SnZnAs₂ (space group R3m), neutral V_Zn, supercell of 28 atoms | r²SCAN | density of states within about 0.4 eV of the Fermi level 0.204 states/eV per atom